Within PET-OMat-S (machine-learned potential), LaPdCuLi (R3m) is found to have a lowest optical phonon at the zone centre (negative if imaginary) of 82.80 cm⁻¹.

Sc3Y4BN8 (P3m1) was studied in PET-OMAD-S (machine-learned potential), where its lowest optical phonon at the zone centre (negative if imaginary) equals -375.2 cm⁻¹.

Sc2CdGa2 (P4/mbm) was studied in HISS, where its lowest optical phonon at the zone centre (negative if imaginary) equals 55.49 cm⁻¹.

Within SevenNet-0 (machine-learned potential), AuNi2Sn3 (P63/mmc) is found to have a lowest optical phonon at the zone centre (negative if imaginary) of 36.16 cm⁻¹.

CmSi2 (I41/amd) was studied in DFT (PBEsol), where its lowest optical phonon at the zone centre (negative if imaginary) equals 81.87 cm⁻¹.

Within DFT (PBEsol), HfAlGa2 (P4/mmm) is found to have a lowest optical phonon at the zone centre (negative if imaginary) of 111.6 cm⁻¹.

Within DFT (PBEsol), Ag3VTe4 (P-43m) is found to have a lowest optical phonon at the zone centre (negative if imaginary) of 35.67 cm⁻¹ and a birefringence (extraordinary less ordinary index) of 0.000.

Within PET-OMat-S (machine-learned potential), Ni5Au (P4/mmm) is found to have a lowest optical phonon at the zone centre (negative if imaginary) of 74.78 cm⁻¹.

Within PET-OMat-S (machine-learned potential), Ta3Mn2Ag (P4/mmm) is found to have a lowest optical phonon at the zone centre (negative if imaginary) of 66.40 cm⁻¹.

Within DFT (PBEsol), TaFeAs (P-62m) is found to have a lowest optical phonon at the zone centre (negative if imaginary) of 87.59 cm⁻¹.

Within PET-OMat-S (machine-learned potential), Ru3Ge (P63/mmc) is found to have a lowest optical phonon at the zone centre (negative if imaginary) of -53.31 cm⁻¹.

VFeCoAu (Pmmm) was studied in r2SCAN meta-GGA (remark: doubtful), where its lowest optical phonon at the zone centre (negative if imaginary) equals 107.1 cm⁻¹.

Within PET-OMAD-S (machine-learned potential), TiRuAl (Amm2) is found to have a lowest optical phonon at the zone centre (negative if imaginary) of -45.52 cm⁻¹.

ZrNbGa4 (P6/mmm) was studied in DFT (PBEsol), where its lowest optical phonon at the zone centre (negative if imaginary) equals 72.75 cm⁻¹.

ordered W0.5Mo0.5P1.25As0.75 (Cm) was studied in PET-OMAD-S (machine-learned potential), where its lowest optical phonon at the zone centre (negative if imaginary) equals 114.8 cm⁻¹.

C4H4I2HgN2 (C2/c) was studied in rVV10, where its lowest optical phonon at the zone centre (negative if imaginary) equals 19.52 cm⁻¹.